{"compound": "CuCNS", "space_group": "P63mc, no. 186", "system": "Ni substituting for Cu, 1 out of 8", "method": "PBEsol", "remark": "doubtful: the moment doesn't fit the electron count, so bands are partly filled on this k-mesh", "net magnetic moment of the simulation cell (spin only) [μ_B]": 0.501, "maximum spin magnetic moment on a single atom [μ_B]": 0.300}
{"compound": "TiAs2-type hafnium diantimonide (010) surface", "system": "3.7 Å thin film", "method": "r2SCAN", "⟨d_NN⟩ [Å]": 2.858, "film thickness measured between the outermost atomic centers [Å]": 2.941, "shortest interatomic distance [Å]": 2.766}
{"compound": "CaAl2Si2", "space_group": "P63/mmc", "system": "neutral Ca vacancy, 30-atom cell", "method": "LDA", "average DOS within approximately ±0.4 eV of the Fermi level [states/eV per atom]": 0.267}
{"compound": "Sn4Ge3", "space_group": "P1", "system": "neutral Ge vacancy (site 6 of 6), 28-atom cell", "method": "HSE06", "average DOS within approximately ±0.4 eV of the Fermi level [states/eV per atom]": 0.229}
{"compound": "manganese dioxide (MnO2)", "space_group": "Pnnm, no. 58", "system": "neutral interstitial Li atom, simulation box of 24 atoms", "method": "HSE06", "net magnetic moment of the simulation cell (spin only) [μ_B]": 0.101, "maximum spin magnetic moment on a single atom [μ_B]": 2.897}
{"compound": "Zn4SSeTe2", "space_group": "I-4", "system": "Sb substituting for Se, 1 in 4", "method": "r2SCAN", "remark": "doubtful", "net magnetic moment of the simulation cell (spin only) [μ_B]": 0.334, "maximum spin magnetic moment on a single atom [μ_B]": 0.085}
{"compound": "Zr2O (11-20) surface", "space_group": "P-3m1, no. 164", "system": "4.9 Å thin film", "method": "HSE12", "calculated energy band gap [eV]": 0.00}
{"compound": "AlCu4Ca2Ge3", "space_group": "C222, no. 21", "system": "Co substituting for Cu (site 2 of 3), 1 out of 12", "method": "PBEsol", "substitutional energy [eV]": -0.01}
{"compound": "SnNiHf4", "space_group": "P4/mcc, no. 124", "system": "Bi substituting for Sn, 1 out of 4", "method": "PBEsol", "average DOS within approximately ±0.4 eV of the Fermi level [states/eV per atom]": 1.021}
{"compound": "Cr5V4 (110) surface", "space_group": "I4/mmm, no. 139", "system": "12.2 Å thin film", "method": "r2SCAN", "average DOS within approximately ±0.2 eV of the Fermi level [states/eV per atom]": 0.876}
{"compound": "MoRhP", "space_group": "Pnma", "system": "(010) surface, 7.8 Å film", "method": "HSE06", "average DOS within approximately ±0.2 eV of the Fermi level [states/eV per atom]": 0.638}
{"compound": "PtRh3Y4", "space_group": "P4/mmm, no. 123", "system": "neutral Rh monovacancy (site 3 of 3), vs. pure elements, 32 atoms/cell", "method": "r2SCAN+SOC", "remark": "doubtful: it includes the strain energy of another functional's geometry", "formation energy [eV]": 1.50}
{"compound": "SnAu2Ba (10-10) surface", "space_group": "R-3m, no. 166", "system": "8.2 Å thin film", "method": "r2SCAN", "⟨d_NN⟩ [Å]": 2.874, "film thickness measured between the outermost atomic centers [Å]": 6.369, "shortest interatomic distance [Å]": 2.646}
{"compound": "RhIrMoW", "space_group": "Pmmm, no. 47", "system": "neutral Ir monovacancy, vs. pure elements, 32 atoms/cell", "method": "r2SCAN+SOC", "formation energy [eV]": 4.05}
{"compound": "HgZn2SSe2", "space_group": "P1", "method": "Stillinger-Weber (force field)", "compression modulus [GPa]": 69}
{"compound": "η-carbide-type Cu2Ti4O", "system": "B substituting for O, 1 out of 4", "method": "PBEsol+DMFT", "max. long-lived d moment (PM state) [μ_B]": 0.439, "largest unscreened (instantaneous) d-shell local moment [μ_B]": 1.696}